First-principles data

Q: What does r2SCAN give for Pt₃Ti₂ (Cmcm) (+2.4% strain along [001], no Poisson relaxation)?
A: The avg. NN distance rNN is 2.642 Å, the shortest Pt nearest-neighbour distance is 2.620 Å and the distance from platinum to the furthest atom in its first coordination sphere is 3.154 Å.

Task: estimate the r2SCAN result for ordered Hf₀.₂₅Zr₀.₂₅Ti₀.₅NbGe (Amm2) (+2% strain along [100], no Poisson relaxation).
Answer: avg. NN distance rNN 2.713 Å, shortest Ge nearest-neighbour distance 2.701 Å and distance from germanium to the furthest atom in its first coordination sphere 2.813 Å

Q: What does r2SCAN give for NiMn₂PdPt₂Ru₂ (C2/m) (using the Fe₂Pt₂PdMn₂Ni cell parameters)?
A: The avg. NN distance rNN is 2.659 Å and the average Ru-site bond length (12 nearest neighbors) is 2.707 Å.

Task: estimate the r2SCAN result for A15 RhCr₃ (sheared by +1.5% between the [110] and [001] axes).
Answer: avg. NN distance rNN 2.363 Å, shortest Rh nearest-neighbour distance 2.562 Å and distance from rhodium to the furthest atom in its first coordination sphere 2.574 Å

Task: estimate the HSE06 result for NaNbO3 (P4mm) (+5.4% shear strain between [001] and [110]).
Answer: avg. NN distance rNN 1.986 Å, shortest O nearest-neighbour distance 1.822 Å and distance from oxygen to the furthest atom in its first coordination sphere 2.031 Å

Q: What does r2SCAN give for Pt2Sn3 (P21/m) (+3% biaxial strain in the (010) plane, other dimensions held)?
A: The avg. NN distance rNN is 2.713 Å, the shortest Pt nearest-neighbour distance is 2.703 Å and the distance from platinum to the furthest atom in its first coordination sphere is 3.561 Å.

Task: estimate the r2SCAN result for Al₇Cu₂Ni₃Co₂ (Amm2) (under biaxial strain of -3% in the (010) plane, other dimensions fixed).
Answer: avg. NN distance rNN 2.399 Å, shortest Al nearest-neighbour distance 2.363 Å and distance from aluminum to the furthest atom in its first coordination sphere 2.903 Å

Q: What does r2SCAN give for PbHg₄Te₅ (R-3m) (using the Cd₄PbTe₅ cell parameters)?
A: The avg. NN distance rNN is 3.055 Å and the average Hg-site bond length (6 nearest neighbors) is 3.060 Å.

Task: estimate the r2SCAN result for PtTi₂ZrSi₄ (Pm) (under biaxial strain of +1.6% in the (001) plane, other dimensions fixed).
Answer: avg. NN distance rNN 2.493 Å, shortest Ti nearest-neighbour distance 2.560 Å and distance from titanium to the furthest atom in its first coordination sphere 2.827 Å

Task: estimate the HSE06 result for Hg₂PdK₂Cl₈ (C2/m) (under biaxial strain of +3% in the (100) plane, other dimensions fixed).
Answer: avg. NN distance rNN 2.466 Å, shortest K nearest-neighbour distance 3.327 Å and distance from potassium to the furthest atom in its first coordination sphere 4.207 Å

Q: What does r2SCAN give for SnNiAu₂ (R3m) (sheared by +3.6% between the [1-100] and [0001] axes)?
A: The avg. NN distance rNN is 2.571 Å, the shortest Au nearest-neighbour distance is 2.589 Å and the distance from gold to the furthest atom in its first coordination sphere is 3.007 Å.

Task: estimate the r2SCAN result for AgNi₂Mo (P4/mmm) (using the MoNi₂Zn cell parameters).
Answer: avg. NN distance rNN 2.551 Å and average Ag-site bond length (12 nearest neighbors) 2.615 Å